compound & space group & case & functional & remark & result \\
\hline
decomposition of surface-bound Si₂H₆ to surface-bound SiH₃SiH₂ and H on Rh(111) with 4.0 coadsorbed Cl atoms per nm² & - & 1.01 nm² of surface per periodic cell & harmonic transition-state theory on RPBE//rev-vdW-DF2 & it may split as it lands; the saddle is mainly another motion than the bond's breaking; the reactant is unbound in this method, so this means little & log10 kf(200 °C) in s⁻¹ 10.5; log10 kf(300 °C) in s⁻¹ 10.7; log10 kf(400 °C) in s⁻¹ 10.8 \\
zinc-blende boron nitride & - & Ti interstitial (Tiᵢ) & G0W0 from r2SCAN + r2SCAN relaxation energies & a lower state may be missing; not converged with the cell's size; less sure for a partly filled d or f shell; a charge may not be stable; the host's gap may be too narrow; not checked against measurements & (+1/0) donor level above the valence band 3.62 eV \\
a-InGaZnO (In:Ga:Zn = 1:3:2) & - & O atom (bonded to 2 Ga and 2 Zn; 3.82 Å from the defect) at interstitial H (charge -1; as H on metal; nearest metals Zn at 1.7 Å, Zn at 1.7 Å, Zn at 2.4 Å, Zn at 3.1 Å and In at 3.1 Å) & r²SCAN & not checked against measurements; a learned potential made the glass; usually not the lowest form at this charge; without the cell's charged background, about 0.2 eV higher per unit of positive charge; with the core hole its sign may differ & O 1s binding energy shift in the initial-state approximation, relative to the O mean in the pristine film 0.73 eV; change in the atom's initial-state O 1s binding energy on introducing the defect 0.14 eV \\
gas-phase ion-pair formation e⁻ + ZnCl(OMe) → Zn(OMe)⁺ + Cl⁻ + e⁻ & - & - & B2GP-PLYP-D3(BJ)//ωB97X-D3(BJ) & not checked against measurements & thermodynamic threshold energy at 0 K 9.24 eV \\
amorphous InGaZnO4 of low density (5.53 g/cm³) & - & O vacancy (charge +1; the missing O was bonded to 1 In, 1 Ga and 1 Zn; nearest metals In at 2.3 Å, Zn at 2.3 Å, Ga at 2.6 Å, Zn at 3.2 Å and Zn at 3.4 Å) & HSE & not checked against measurements; a learned potential made the glass; it may ionize in a larger cell & energy relative to the average of the two neighboring charge states (positive if this form is never stable) 0.00 eV \\
cleavage of the V–O bond by H₃PO₄ in water for the VO(OH)₂-OVO(OH)₂ cluster model of V₂O₅ & - & with 3 extra explicit water molecules and 1 M etchant, route where the new group first attaches to the metal & PBE0-D3(BJ)/SMD//B3LYP-D4 & this method missed its lab check; in ωB97M-V/SMD it lies below a neighboring minimum, so is no barrier from that side; includes the metal's uptake of water; the metal may hold too few waters; forms with a further bridge, which can be much lower, were left out & TS2 free energy referenced to the free reactants (H-transfer step, T = 25 °C) 29.3 kJ mol⁻¹ \\
aqueous cleavage of the Si-N bond of Si(OH)2-NH in the ring Si(OH)2NH(SiH2NH) (a cluster model of silicon nitride) by water & - & model with 3 extra explicit waters, reacting associatively in pure water & ωB97M-V/SMD//B3LYP-D4 & this method missed its lab check; the change with temperature is unreliable; ωB97M-V's Si-N barriers are far below those from measured etch rates & effective activation Gibbs energy at 80 °C (maximum rise above the lowest preceding minimum, reactants included) 52.7 kJ mol⁻¹; log10 k (Eyring, per bond, k in s⁻¹, 80 °C, pure water) 5.1; effective activation Gibbs energy at 160 °C (maximum rise above the lowest preceding minimum, reactants included) 67.2 kJ mol⁻¹; log10 k (Eyring, per bond, k in s⁻¹, 160 °C, pure water) 4.8 \\
the reaction MoO2I* → MoOI* + O* on Si-terminated hexagonal MoSi2(10-11) & - & - & rev-vdW-DF2 & this method puts whole depositions too far uphill & reaction energy at infinite separation of the adsorbed species -0.10 eV \\
dissociative ionization of gas-phase SiBr₂I by electron impact to give SiBr₂⁺ + I + 2e⁻ & - & - & r2SCAN-D4//ωB97X-D3(BJ) & not checked against measurements & thermodynamic threshold energy at 0 K 10.72 eV \\
solution-phase equilibrium C₂H₇NO + [Cu(C₂H₇NO)(H₂O)₄]²⁺ ⇌ [Cu(C₂H₇NO)₂(H₂O)₂]²⁺ + 2 H₂O (solvent: water) & - & ligand, in any protonation state: ethanolamine & ωB97M-V/SMD//B3LYP-D4 with no outer waters & this method missed its lab check; the method's mean absolute error on like measurements is 8.1 log units & log K for binding at 25 °C 8.2; ΔG°_rxn(25 °C) -47.0 kJ mol⁻¹ \\
clean Cu(110) surface & - & H2 adsorbed, cell footprint 1.08 nm² & RPBE//r2SCAN+rVV10 & not checked against measurements & E_ads of the molecule (negative = bound) 0.19 eV \\
clean (1̄11)-oriented slab of monoclinic HfO₂ & - & etch step CHF3(g) → CF2 (near the surface, with no covalent bond to it) + F (on 1 Hf) + H (on 1 O) (CHF3 breaking its C-F bond), simulation cell with a 1.31 nm² cross-section parallel to the surface & transition-state theory on r2SCAN+rVV10 & not checked against measurements; a lower path may exist & log10 of the rate per empty site in s⁻¹ for gas-phase reactant at 1 Torr crossing the barrier at 250 °C -0.7; log10 of the rate per empty site in s⁻¹ for gas-phase reactant at 1 Torr crossing the barrier at 600 °C 0.6; log10 of the first-order rate constant in s⁻¹ for reaction of the adsorbed reactant at 25 °C -3.3; log10 of the first-order rate constant in s⁻¹ for reaction of the adsorbed reactant at 250 °C 3.8; log10 of the first-order rate constant in s⁻¹ for reaction of the adsorbed reactant at 600 °C 7.6 \\
ZrCuSi₂ & P4/nmm & r2SCAN-relaxed structure & r2SCAN + Boltzmann transport with a constant relaxation time & this method missed its lab check on Hall coefficients for a constant mean free path & ordinary Hall effect (OHE) coefficient in a weak a-axis magnetic field at 295 K (negative for electrons) 4.80 ×10⁻¹⁰ m³/C; ordinary part of the weak-field Hall coefficient at 295 K for H//c (RH < 0 if electron-like) 0.350 ×10⁻¹⁰ m³/C; orientation-averaged normal Hall coefficient at 295 K (low field, negative for n-type conduction) 3.32 ×10⁻¹⁰ m³/C \\
amorphous In-Ga-Zn oxide (In:Ga:Zn = 1:1:4) & - & O atom (bonded to 4 Zn; 2.61 Å from the defect) at interstitial H (charge -1; as H on metal; nearest metals Ga at 1.6 Å, Zn at 2.6 Å, Zn at 2.9 Å, Zn at 3.0 Å and Zn at 3.0 Å) & HSE06 on r2SCAN geometries & such values missed their lab check; a learned potential made the glass; usually not the lowest form at this charge; the sign means little, as η is near 1 & C_Q (e²qQ/h) of ¹⁷O 2.89 MHz \\
the reaction Ti(NH)F3* → TiF3* + NH* on N/Ti-terminated TiN(100) & - & - & optB88-vdW//rev-vdW-DF2 & this method puts whole depositions too far uphill & reaction energy at infinite separation of the adsorbed species 2.02 eV \\
an extra Cu atom in phosphosilicate glass with one P to eight Si & - & charge -1, mean over cells' lowest sites & r²SCAN & the glass is a bond-switching model & net atomic charge of Cu from Bader analysis 0.44 e; spin moment of the whole cell (N↑ − N↓) 0 μ_B \\
gas-phase reaction [ZnMe(NEt2)]2 → 2 ZnMe(NEt2) & - & - & CCSD(T)//PBE0-D3(BJ) & not checked against measurements & Δ_dissH(298 K) 142.2 kJ mol⁻¹ \\
substitutional nitrogen impurity (N_O) in amorphous In-Ga-Zn-O of composition In:Ga:Zn = 1:1:2 & - & local environment of the original O: three Zn–O bonds (1.93, 2.01, 2.11 Å), one In–O bond (2.08 Å) & HSE06 (relaxed in HSE06) & a learned potential made the glass; not checked against measurements, and a related check on crystals missed; the RPA puts such levels lower in energy; one site in one model & (+1/-1) transition level below the conduction band 0.70 eV \\
hydroxylated (0001) surface of α-Al₂O₃ at a bridging OH coverage of 15.3 nm⁻² & - & band of the O-H stretch of hydrogen-bonded OH bonded to two Al and Mo (the higher in wavenumber of 2 such; one mode per cell) at the reacting site after the step O-H* + MoOCl4 → O-MoOCl3* + HCl, cell covering 1.4 square nanometres & rev-vdW-DF2 & such values missed their lab check in r2SCAN+rVV10; the product may have lower forms & vibrational frequency in the harmonic approximation 3389 cm-1 \\
reactant complex of the gas-phase reaction Mo(MeCp)(CO)(NO) + cyclo[NHSiH2NHSiH2] → MoH(cyclo[NSiH2NHSiH2])(MeCp)(CO)(NO) & - & singlet; second reactant: a molecular model of a silazane ring of two Si; surface modeled: silicon nitride & PBE0-D3(BJ)//ωB97X-D3(BJ) & not checked against measurements; a structure keeps a stray imaginary mode & enthalpy relative to the separated reactants at 298 K -176.6 kJ mol⁻¹ \\
the reaction SiHOH* → OH* + SiH* on Si-terminated tetragonal WSi2(112) & - & - & harmonic transition-state theory on rev-vdW-DF2 & this method missed its lab check on barriers & log10 kf(200 °C) in s⁻¹ 8.5; log10 kf(300 °C) in s⁻¹ 9.2; log10 kf(400 °C) in s⁻¹ 9.7 \\
native copper oxide modeled as Cu₂O(100) with 5.6 bridging OH nm⁻² & - & tricarbonyl(trimethylenemethane)ruthenium adsorbed on a full inhibitor layer of butylphosphonic acid (bound by BuPO3H2 + OH* → PC4H10O3* + H2O; 5.6 per nm²), less one molecule per cell,, cell footprint 1.43 nm² & r2SCAN+rVV10 & not checked against measurements; the reference layer relaxed to a lower form & E_ads of the molecule (negative = bound) -0.63 eV \\
the reaction TaNBr3* + H* → TaNBr2* + HBr* on N-terminated ε-TaN(10-11) & - & - & optB88-vdW//rev-vdW-DF2 & the same calculation in rev-vdW-DF2 missed its lab check; only an estimate, as no saddle converged & energy barrier measured from the isolated adsorbed reactants 2.44 eV \\
titanium tin carbide MAX phase & - & - & HSE & not checked against measurements & ballistic conductance per unit area across the (0001) plane 0.314 ×10¹⁵ S/m²; ballistic conductance per unit area across the (101̄0) plane 0.640 ×10¹⁵ S/m²; ballistic conductance per unit area across the (112̄0) plane 0.642 ×10¹⁵ S/m²; ballistic conductance per unit area across the (101̄1) plane 0.643 ×10¹⁵ S/m²; orientation-averaged ballistic conductance per unit area 0.572 ×10¹⁵ S/m² \\
aqueous [MoO2Cl2(OH)]²⁻ & - & trigonal bipyramidal, doublet & B3LYP-D4/C-PCM with no outer waters & - & length of the shortest Mo–Cl bond 2.497 Å; largest molybdenum–chlorine bond distance 2.519 Å; Mo–O distance (terminal oxo) 1.754 Å; Mo–OOH distance 1.993 Å \\
La-doped layered hexagonal GaN (16.7% of cation sites, layers held flat) & - & εxx = εyy = +3% referred to the wurtzite phase's (0001) plane, one SQS realization, Ga₄₀La₈N₄₈ & r2SCAN+rVV10 & - & unit-cell volume per cation site 25.72 Å^3; ratio of the c to the a lattice parameter 1.495; σin-plane, mean (+ tensile, − compressive) -1.4 GPa \\
AlN(101̄0) with NH₂ on every surface Al and H on every surface N, one per atom & - & reaction N-H* + N-AlEt2* → (N)2AlEt* + C2H6 (later ligand exchange; following N-H* + AlEt3 → N-AlEt2* + C2H6; the grafted Al is bonded to one N and one NH2 of the surface), cell cross-section 0.93 nm² parallel to the surface & r2SCAN+rVV10 & this method missed its lab check on barriers; a higher saddle may lie on the way; a lower path may exist & energy barrier 1.35 eV; activation energy of the reverse reaction starting from the adsorbed products 0.85 eV \\
amorphous In-Ga-Zn oxide (In:Ga:Zn = 3:1:2) & - & In atom (bonded to 6 O; 3.56 Å from the defect) at an O vacancy (charge +2; the missing O was bonded to 3 In and 1 Ga; nearest metals Ga at 2.2 Å, In at 2.3 Å, In at 2.4 Å, In at 2.5 Å and Zn at 3.2 Å) & HSE06 on r2SCAN geometries & such values missed their lab check, which had only other elements; a learned potential made the glass & nuclear quadrupole interaction constant C_Q(¹¹⁵In) 204 MHz \\
substitutional nitrogen impurity (N_O) in amorphous In-Ga-Zn-O of composition In:Ga:Zn = 3:1:1 & - & local environment of the original O: three Zn–O bonds (1.96, 2.06, 2.14 Å), one In–O bond (2.08 Å) & HSE & a learned potential made the glass; not checked against measurements, and a related check on crystals missed; a single hole may be bound too weakly; one site in one model & (+1/0) donor level below the conduction band 0.48 eV; (0/-1) acceptor level below the conduction band 0.09 eV; (+1/0) donor level above the valence band 1.91 eV; (0/-1) acceptor level above the valence band 2.30 eV \\
gallium arsenide & - & Na incorporated on the Ga sublattice (Na(Ga)) & HSE & may be too deep & zero-phonon line for electron capture in charge state -1 0.66 eV; dFC (electron capture, initial charge state -1) 0.24 eV; mean energy of the phonons coupled to electron capture by a center of charge -1 19 meV; lower bound on the HR factor for electron capture at charge -1 12.9; classical barrier height Eb for radiationless electron capture at defect charge -1 0.18 eV; peak emission energy Eem for electron capture at charge -1 (if radiative) 0.42 eV \\
hydroxylated m-ZrO₂(1̄11) with 4.5 bridging OH/nm² & - & bis(ethylcyclopentadienyl)ruthenium adsorbed on a full inhibitor layer of ethanol (bound by EtOH + OH* → C2H5O* + H2O; 4.5 per nm²), cell footprint 1.33 nm² & r2SCAN+rVV10 & - & smallest adsorbate–inhibitor H–H separation 2.09 Å; Ru height of the precursor above the pristine layer's top heavy atom 2.0 Å; total Bader charge of the adsorbed molecule 0.01 e \\
Al₄Ca & I4/mmm & O interstitial (Oᵢ) & GGA-PBEsol & not checked against measurements & relative formation energy of O (most stable site = 0) under extreme Al-rich conditions, at which a native defect forms at no energy cost 0.00 eV; relative formation energy of O (most stable site = 0) under extreme Ca-rich conditions, at which a native defect forms at no energy cost 0.27 eV; E_f − E_f,min for O sites at mid-range chemical potentials 0.01 eV \\